AgAu2Sb in P4/mmm | PBEsol | cell volume per atom: 18.9 Å3/atom
lead(II) telluride in P6_3/mmc | MACE-MPA-0 (machine-learned potential) | softest optical mode frequency at q = 0 (negative if unstable): 21.95 cm-1